DFT results

tetragonal Al₂SnSe (space group #122), +3% biaxial strain in the (110) plane / TM / energy relative to the unstrained cell: 14.10 meV/atom / mean in-plane stress, positive in tension: 2.965 GPa
orthorhombic MgCd₂SeTe₂ (space group #44) / hybrid DFT (HSE06) / calculated band gap: 1.8 eV